Compound; Space group; Theory; Remark; Energy relative to the I222 order [meV/atom]
tetragonal RbKMgSnTe₄; P4₂22; DFT-HSE06; -; 78.29
BaAlInPo4; P4222; DFT (LDA); doubtful: it includes the strain energy of another functional's geometry; 2.870